Simulation summary

Formula & Case & Method & Remark & pKa value at 25 °C \\
\hline
the aqueous equilibrium [In(C2H7NO)(H2O)4]³⁺ ⇌ [In(C2H7NO)(OH)(H2O)3]²⁺ + H⁺ & ligand, in any protonation state: ethanolamine & ωB97M-V/SMD//B3LYP-D4 with 12 explicit outer waters plus a DLPNO-CCSD(T) correction found without them & the same calculation in ωB97M-V/SMD missed its lab check; the method's mean absolute error on like measurements is 1.9 log units; a structure keeps a stray imaginary mode; a species may have a lower form & 2.4 \\